* Mg<sub>3</sub>B<sub>2</sub>N<sub>4</sub> (Ibam): DD-r2SCANH computed VBM–CBM gap 5.26 eV
* Sc4Ni5Bi4 (P-43m): DFT (PBE) crystal density 8.66 g/cc, E<sub>hull</sub> (compound itself excluded from the hull) 88 meV/atom, cohesive energy of the solid 4.38 eV atom⁻¹, Fermi-level density of states 0.38 per eV per atom